When HfMoSb4 (Cm, #8) is calculated with r2SCAN, the lowest formation energy of an A_B + B_A antisite defect pair is 0.21 eV.
When the (10-10) surface of ScFe6Sn6 (P6/mmm) is calculated with r2SCAN (remark: on the ScFe2Sn2 side of (10−10), C next to Fe and Sc, O to Fe, Sc and Sn), the final-state energy for CO2 dissociation onto adjacent sites (r2SCAN) is -2.00 eV.
We ran RPBE on the (110) surface plane of BiPtSe (P2_13, #198) and found that its E_vac − E_F is 4.70 eV.
We ran r2SCAN on the (001) surface plane of LaSb3S6 (P2_1/m, #11) and found that its ionisation energy is 6.19 eV.
When the (110) surface of Zr5RuSb2 (I4/mcm) is calculated with PBEsol, the surface energy is 1.29 J/m2.
We ran r2SCAN+rVV10 on PrRhBr (P-3m1, #164) and found that its crystallographic density D_x is 6.43 g/cc, its E_hull (compound itself excluded from the hull) is 17 meV/atom and its total DOS at the Fermi energy is 0.11 per eV per atom.
We ran HSE06 on K2Te3 (dipotassium tritelluride) (Pnma, #62) and found that its calculated direct gap E_g^dir is 1.52 eV.
We ran r2SCAN on the (101) surface of Er3NiSn2 (Pnma) (remark: on (101), C next to Er and Ni, O to Er) and found that its final-state energy for CO2 dissociation onto adjacent sites (r2SCAN) is -5.33 eV.
We ran r2SCAN on the (041) surface of LaCu4Si2 (Cmmm) and found that its DFT-r2SCAN adsorption energy of atomic nitrogen is -0.97 eV.
When Sc3Rh2In3 (P-62m, #189) is calculated with r2SCAN+rVV10, the bulk modulus B_0 is 104 GPa.
When Li4LaPd2 (P42/mnm) is calculated with r2SCAN, the crystallographic density D_x is 4.90 g/cc, the E_hull (compound itself excluded from the hull) is 3 meV/atom, the energy of cohesion is 3.03 eV/atom and the total DOS at the Fermi energy is 0.39 per eV per atom.
We ran r2SCAN+rVV10 on Hf4CdIn10Al (P4mm, #99) and found that its bulk modulus B_0 is 92 GPa.
When the (001) surface plane of LuPb2 (I4/mmm, #139) is calculated with RPBE (remark: relaxed again to a c axis 8% longer than its try's), the N adsorption energy (RPBE) is -0.69 eV.
When the (10-10) surface plane of 2H-copper aluminum dioxide (P6_3/mmc, #194) is calculated with r2SCAN, the surface energy is 1.15 J/m2.
When Lu17MnAl6O36 (P1, #1) is calculated with r2SCAN, the shear modulus G is 78 GPa and the Young's modulus is 202 GPa.
When a neutral Ca vacancy in CaPd2Cu3 (P6/mmm) is calculated with r2SCAN, the change in net spin moment caused by a single vacancy is 0.00 Bohr magnetons.
We ran r2SCAN+rVV10 on Y2Cu2Ge3 (Cmcm) and found that its shear modulus G is 71 GPa and its Young's modulus is 174 GPa.
When Zr2TaSi2 (P4/mbm, #127) is calculated with r2SCAN, the shear modulus G is 116 GPa and the Young's modulus is 282 GPa.
We ran r2SCAN on PrGeSi (Imma) and found that its crystallographic density D_x is 6.00 g/cc, its E_hull (compound itself excluded from the hull) is 47 meV/atom and its total DOS at the Fermi energy is 0.37 per eV per atom.
When Tb5Au2Bi (I4/mcm, #140) is calculated with r2SCAN, the E_form is -0.82 eV/atom.
When θ-CuAl2 (I4/mcm) is calculated with PBEsol, the crystallographic density D_x is 4.50 g/cc, the E_hull (compound itself excluded from the hull) is 9 meV/atom and the total DOS at the Fermi energy is 0.35 per eV per atom. Experiment gives it a density of 4.36 g/cm³ (θ).
We ran r2SCAN on NaTbO2 (R-3m) and found that its mean atomic volume is 13.9 A^3/atom.
We ran r2SCAN+rVV10 on the (001) surface plane of LaBi3S6 (P2_1/m, #11) and found that its surface energy is 0.45 J/m2.
When Ti3B3N (Cmcm, #63) is calculated with r2SCAN+rVV10, the magnetic moment is 0.00 μB per atom.
When the (001) surface plane of ordered Mg0.5Hg0.25Cd0.25Se (I-42m, #121) is calculated with r2SCAN, the surface energy is 0.56 J/m2.
When ZnBeSe2 (I-42d, #122) is calculated with B3LYP, the calculated direct gap E_g^dir is 3.72 eV, the calculated band gap in the presence of spin-orbit coupling is 3.57 eV, the crystallographic density D_x is 4.68 g/cc and the E_hull (compound itself excluded from the hull) is 16 meV/atom.
When La5Te4I (R-3m, #166) is calculated with r2SCAN, the E_form is -1.69 eV/atom.
We ran HSE06 on GaZr7Mo8O32 (C2, #5) and found that its mean atomic volume is 10.3 A^3/atom.
When the (311) surface plane of sulvanite-type copper tantalum telluride is calculated with r2SCAN (remark: may be polar), the surface energy is 0.55 J/m2.
When the (031) surface plane of BaTa6O16 (Amm2, #38) is calculated with r2SCAN, the surface energy is 1.15 J/m2.
When Cu3SbSe4 (I-42m, #121) is calculated with r2SCAN, the magnetic moment is 0.00 μB per atom.
When the (0001) surface of ScHf2N3 (P-3m1) (sites: 1) is calculated with RPA, on RPBE's structures, the ΔE_H* (RPA) is -1.34 eV.